First-principles data

At the ensemble Monte Carlo (on r2SCAN's valleys corrected by HSE06) level, Ga2Se5 (Pnn2, #34) (bands: hse06, direction: fastest, kelvin: 300, field: 100, length: 50) shows a maximum of the electron velocity–field curve of 0.57 10⁷ cm/s, an applied field needed to bring electrons to 90% of their highest drift velocity of 81 kV/cm, a relative decrease in electron velocity between the peak-velocity field and twice that field of 15 %, a v_drift (electrons, F = 100 kV/cm) of 0.56 10⁷ cm/s, an average electron energy at 100 kV/cm of 0.110 eV and an average electron velocity over the first 50 nm at 100 kV/cm of 0.57 10⁷ cm/s.

According to ensemble Monte Carlo (on r2SCAN's valleys corrected by HSE06), LaCuOS (P4/nmm) (bands: hse06, direction: fastest, kelvin: 300, field: 100, length: 50) has a maximum of the electron velocity–field curve of 1.11 10⁷ cm/s, an applied field needed to bring electrons to 90% of their highest drift velocity of 210 kV/cm, a field strength at which the electron drift velocity v_d peaks of 300 kV/cm, a relative decrease in electron velocity between the peak-velocity field and twice that field of 30 %, a v_drift (electrons, F = 100 kV/cm) of 0.57 10⁷ cm/s and an average electron energy at 100 kV/cm of 0.048 eV.

According to ensemble Monte Carlo (on r2SCAN's valleys corrected by HSE06), chalcopyrite MgSnP2 (bands: hse06, direction: fastest, kelvin: 300, field: 20, length: 50) has a maximum of the electron velocity–field curve of 1.40 10⁷ cm/s, a relative decrease in electron velocity between the peak-velocity field and twice that field of 28 %, a v_drift (electrons, F = 20 kV/cm) of 1.39 10⁷ cm/s and an average electron velocity over the first 50 nm at 20 kV/cm of 1.18 10⁷ cm/s.

According to ensemble Monte Carlo (on r2SCAN's valleys corrected by HSE06), LiIn3AlAs3Se2 (Imm2, #44) (bands: hse06, direction: fastest, kelvin: 300, field: 100, length: 50) has a maximum of the electron velocity–field curve of 2.12 10⁷ cm/s, an applied field needed to bring electrons to 90% of their highest drift velocity of 11 kV/cm, a field strength at which the electron drift velocity v_d peaks of 16 kV/cm, a relative decrease in electron velocity between the peak-velocity field and twice that field of 30 %, a v_drift (electrons, F = 100 kV/cm) of 0.79 10⁷ cm/s and an average electron energy at 100 kV/cm of 0.921 eV.

At the ensemble Monte Carlo (on r2SCAN's valleys corrected by HSE06) level, ZnBeS2 (Pna21) (bands: hse06, direction: fastest, kelvin: 300, field: 100, length: 50) (remark: with couplings borrowed from higher states) shows a maximum of the electron velocity–field curve of 1.16 10⁷ cm/s, an applied field needed to bring electrons to 90% of their highest drift velocity of 200 kV/cm, a relative decrease in electron velocity between the peak-velocity field and twice that field of 11 %, a v_drift (electrons, F = 100 kV/cm) of 0.77 10⁷ cm/s, an average electron energy at 100 kV/cm of 0.059 eV and an average electron velocity over the first 50 nm at 100 kV/cm of 0.75 10⁷ cm/s.

According to ensemble Monte Carlo (on r2SCAN's valleys corrected by HSE06), ordered Sn0.75Ge0.25O2 (Immm, #71) has a maximum of the electron velocity–field curve of 2.88 10⁷ cm/s, an average electron velocity over the first 50 nm at 300 kV/cm of 2.70 10⁷ cm/s and a v_drift (electrons, F = 300 kV/cm) of 2.82 10⁷ cm/s.

According to ensemble Monte Carlo (on r2SCAN's valleys corrected by HSE06, with an input set by hand), AgHg2GaS4 (I-42m, #121) (bands: hse06, direction: fastest, kelvin: 300, field: 100, length: 50, alpha: 0.98) (remark: with an input chosen by hand) has a maximum of the electron velocity–field curve of 1.96 10⁷ cm/s, an applied field needed to bring electrons to 90% of their highest drift velocity of 26 kV/cm, a field strength at which the electron drift velocity v_d peaks of 33 kV/cm, a relative decrease in electron velocity between the peak-velocity field and twice that field of 30 %, a v_drift (electrons, F = 100 kV/cm) of 1.10 10⁷ cm/s and an average electron energy at 100 kV/cm of 1.206 eV.

At the ensemble Monte Carlo (on r2SCAN's valleys corrected by HSE06) level, CuAu-ordered CuAlS2 (bands: hse06, direction: fastest, kelvin: 300, field: 100, length: 50) shows a maximum of the electron velocity–field curve of 1.40 10⁷ cm/s, an applied field needed to bring electrons to 90% of their highest drift velocity of 38 kV/cm, a relative decrease in electron velocity between the peak-velocity field and twice that field of 16 %, a v_drift (electrons, F = 100 kV/cm) of 1.24 10⁷ cm/s, an average electron energy at 100 kV/cm of 0.239 eV and an average electron velocity over the first 50 nm at 100 kV/cm of 1.73 10⁷ cm/s.

At the ensemble Monte Carlo (on r2SCAN's valleys corrected by HSE06) level, LiGa2AlAs2Te2 (Pmc21, #26) (bands: hse06, direction: fastest, kelvin: 300, field: 100, length: 50) shows a maximum of the electron velocity–field curve of 1.08 10⁷ cm/s, an applied field needed to bring electrons to 90% of their highest drift velocity of 17 kV/cm, a relative decrease in electron velocity between the peak-velocity field and twice that field of 11 %, a v_drift (electrons, F = 100 kV/cm) of 0.94 10⁷ cm/s, an average electron energy at 100 kV/cm of 0.368 eV and an average electron velocity over the first 50 nm at 100 kV/cm of 1.84 10⁷ cm/s.

At the ensemble Monte Carlo (on r2SCAN's valleys corrected by HSE06) level, Mg2GeO4 (Imma, #74) (bands: hse06, direction: fastest, kelvin: 300, field: 100, length: 50) shows a maximum of the electron velocity–field curve of 2.50 10⁷ cm/s, an applied field needed to bring electrons to 90% of their highest drift velocity of 510 kV/cm, a field strength at which the electron drift velocity v_d peaks of 700 kV/cm, a relative decrease in electron velocity between the peak-velocity field and twice that field of 22 %, a v_drift (electrons, F = 100 kV/cm) of 1.15 10⁷ cm/s and an average electron energy at 100 kV/cm of 0.054 eV.

According to ensemble Monte Carlo (on r2SCAN's valleys corrected by HSE06), ordered Hg0.25Zn0.75Se (I-42m, #121) (bands: hse06, direction: fastest, kelvin: 300, field: 100, length: 50) has a maximum of the electron velocity–field curve of 1.81 10⁷ cm/s, an applied field needed to bring electrons to 90% of their highest drift velocity of 17 kV/cm, a field strength at which the electron drift velocity v_d peaks of 22 kV/cm, a relative decrease in electron velocity between the peak-velocity field and twice that field of 31 %, a v_drift (electrons, F = 100 kV/cm) of 0.83 10⁷ cm/s and an average electron energy at 100 kV/cm of 1.101 eV.

According to ensemble Monte Carlo (on r2SCAN's valleys corrected by HSE06, with an input set by hand), LiBeP (R3m) (bands: hse06, direction: fastest, kelvin: 300, field: 100, length: 50, deformation: 0.79) (remark: with an input chosen by hand) has a maximum of the electron velocity–field curve of 1.66 10⁷ cm/s, an applied field needed to bring electrons to 90% of their highest drift velocity of 130 kV/cm, a relative decrease in electron velocity between the peak-velocity field and twice that field of 14 %, a v_drift (electrons, F = 100 kV/cm) of 1.38 10⁷ cm/s, an average electron energy at 100 kV/cm of 0.085 eV and an average electron velocity over the first 50 nm at 100 kV/cm of 1.32 10⁷ cm/s.

At the ensemble Monte Carlo (on r2SCAN's valleys corrected by HSE06) level, SrCdSnGeO6 (R3, #146) (bands: hse06, direction: fastest, kelvin: 300, field: 300, length: 50) shows a maximum of the electron velocity–field curve of 2.44 10⁷ cm/s, an applied field needed to bring electrons to 90% of their highest drift velocity of 310 kV/cm, a v_drift (electrons, F = 300 kV/cm) of 2.17 10⁷ cm/s, an average electron energy at 300 kV/cm of 0.244 eV, an average electron velocity over the first 50 nm at 300 kV/cm of 2.02 10⁷ cm/s and an electron drift mobility in the field direction from Monte Carlo simulation of 190 cm²/Vs.

At the ensemble Monte Carlo (on r2SCAN's valleys corrected by HSE06) level, BeSiSe3 (Cc, #9) (bands: hse06, direction: fastest, kelvin: 300, field: 100, length: 50) (remark: with couplings borrowed from higher states) shows a maximum of the electron velocity–field curve of 0.81 10⁷ cm/s, an applied field needed to bring electrons to 90% of their highest drift velocity of 290 kV/cm, a relative decrease in electron velocity between the peak-velocity field and twice that field of 10 %, a v_drift (electrons, F = 100 kV/cm) of 0.43 10⁷ cm/s, an average electron energy at 100 kV/cm of 0.050 eV and an average electron velocity over the first 50 nm at 100 kV/cm of 0.42 10⁷ cm/s.

According to ensemble Monte Carlo (on r2SCAN's valleys corrected by HSE06), Li3Be2ZnAs3 (P3m1) (bands: hse06, direction: fastest, kelvin: 300, field: 100, length: 50) has a maximum of the electron velocity–field curve of 1.51 10⁷ cm/s, an applied field needed to bring electrons to 90% of their highest drift velocity of 81 kV/cm, a relative decrease in electron velocity between the peak-velocity field and twice that field of 12 %, a v_drift (electrons, F = 100 kV/cm) of 1.45 10⁷ cm/s, an average electron energy at 100 kV/cm of 0.147 eV and an average electron velocity over the first 50 nm at 100 kV/cm of 1.46 10⁷ cm/s.

According to ensemble Monte Carlo (on r2SCAN's valleys corrected by HSE06), ordered Hg0.4Zn0.6Se (C2, #5) (bands: hse06, direction: fastest, kelvin: 300, field: 100, length: 50) has a maximum of the electron velocity–field curve of 1.87 10⁷ cm/s, an applied field needed to bring electrons to 90% of their highest drift velocity of 13 kV/cm, a field strength at which the electron drift velocity v_d peaks of 17 kV/cm, a relative decrease in electron velocity between the peak-velocity field and twice that field of 34 %, a v_drift (electrons, F = 100 kV/cm) of 0.67 10⁷ cm/s and an average electron energy at 100 kV/cm of 1.274 eV.